DFT results

amorphous InGaZnO4 (cooled at 3 K/ps), O atom (bonded to 2 In and 2 Zn; 3.89 Å from the defect) at interstitial H (charge +1; as a hydroxyl; nearest metals Ga at 2.3 Å, In at 2.5 Å, In at 2.8 Å, In at 3.1 Å and Zn at 3.2 Å) / LAK on r2SCAN geometries (remark: such values missed their lab check; a learned potential made the glass; the sign means little, as η is near 1) / ¹⁷O quadrupolar coupling constant C_Q -1.69 MHz